Calculated properties

When InAs (F-43m) with Se replacing 1.56% of the As atoms (2.8×10²⁰ cm⁻³) (ordered doping with neutral centers, lattice parameters constrained to undoped r2SCAN+rVV10 values, excluding spin-orbit coupling) is calculated with LAK on r²SCAN geometries (remark: not checked against measurements), the energy shift of the top of the valence band on doping, with the cores of the host atoms lined up is -0.029 eV, the Bloch spectral weight of the VB edge is 98 %, the fraction of the valence band edge state on selenium is 0.5 %, the ΔE_CBM (doped minus undoped, host cores aligned) is -0.045 eV, the remaining spectral weight at the bottom of the conduction band is 99 % and the Se-projected weight of the conduction-band edge is 0.8 %.

We ran harmonic transition-state theory on r²SCAN+rVV10//rev-vdW-DF2 on the reaction Ta(CH3)3Cl2* + H* → Ta(CH3)2Cl2* + CH4* on Si-terminated TaSi2(10-12) (remark: the same calculation in rev-vdW-DF2 missed its lab check on barriers; the surface itself rearranges) and found that its log10 kb (s⁻¹ per site, unit coverages) at 300 °C is -5.4.